First-principles data

We ran rev-vdW-DF2 on (CH3)2NNH2* → N(CH3)2* + NH2* on Ru(0001) precovered with 5.9 Cl atoms/nm² (1.02 nm² surface supercell) (remark: this method missed its lab check on clean surfaces' barriers; any barrier to entering the layer is left out) and found that its energy of the transition state relative to the gas-phase reactant is -0.82 eV.

When bond cleavage in CH3CH2OH* to yield CH3CH2O* and H* on Mo(110) with an acetylacetonate adlayer of 2.3 ligands nm⁻² (1.75 nm² cell, acac: acetylacetonate) is calculated with optB88-vdW//rev-vdW-DF2 (remark: the same calculation in rev-vdW-DF2 missed its lab check on clean surfaces' barriers; the layer has a lower arrangement that the search missed; the barrier may be too high, as the path starts above the reactants' lowest state; any barrier to entering the layer is left out), the energy of the transition state relative to the gas-phase reactant is -0.27 eV.

When the reaction IrCp(CO)2* → IrCp(CO)* + CO* on Ir(111) precovered with 5.6 NH per nm² (1.61 nm² cell) is calculated with RPBE//rev-vdW-DF2 (remark: the layer has a lower arrangement that the search missed; counts from the reactant's rearranged layer; the top may be too high, as its layer is in a higher form than the reactant's; the search may have missed a lower arrangement of the layer), the energy of the transition state relative to the gas-phase reactant is 0.24 eV.